{"formula": "PdIn2", "case": "(111) film, ~7 Å thick, outermost In replaced by Al", "xc": "DFT (r2SCAN)", "work function [eV]": 4.1}